First-principles data

Compound & Space group & Case & Method & Remark & Result \\
\hline
monoclinic hafnia & P2$_{1}$/c & Si substitutional on Hf complexed with a Cu interstitial defect, charge +2, spin 1/2, about C1 symmetry, nucleus: O with 1 Cu at 1.95 Å and 3 Hf at 2.13 to 2.27 Å, 1.95 Å from the atom with the most spin & hybrid DFT (HSE06) & - & isotropic ¹⁷O hyperfine coupling a -35.4 MHz; axial ¹⁷O hyperfine coupling b (A∥ = a + 2b) -14.4 MHz; quadrupole coupling eQVzz/h of ¹⁷O -3.25 MHz; field-gradient asymmetry η 0.77; net spin on the atom (in its Voronoi cell) 0.078 electrons; net s spin on the atom (in its PAW sphere) 0.005 electrons \\
corundum (aluminum oxide) & - & Ga substitutional on Al complexed with an O interstitial, charge +1, spin 1/2, about C1 symmetry, nucleus: O with 3 Al at 1.87 to 2.01 Å and 1 Ga at 2.06 Å, 3.39 Å from the atom with the most spin & hybrid DFT (HSE06) & - & isotropic ¹⁷O hyperfine coupling a -9.70 MHz; axial ¹⁷O hyperfine coupling b (A∥ = a + 2b) -5.35 MHz; quadrupole coupling eQVzz/h of ¹⁷O 2.48 MHz; field-gradient asymmetry η 0.61; net spin on the atom (in its Voronoi cell) 0.029 electrons; net s spin on the atom (in its PAW sphere) 0.001 electrons \\
monoclinic ZrO2 & P21/c & Ca on Zr's site next to Ti on Zr's site, charge -1, spin 1/2, about C1 symmetry, nucleus: O with 3 Zr at 2.06 to 2.15 Å, 2.74 Å from the atom with the most spin & DD-PBE0 on HSE06 geometries & this charge is never the stable one & isotropic ¹⁷O hyperfine coupling a -3.83 MHz; axial ¹⁷O hyperfine coupling b (A∥ = a + 2b) -3.64 MHz; quadrupole coupling eQVzz/h of ¹⁷O -0.56 MHz; net spin on the atom (in its Voronoi cell) 0.020 electrons \\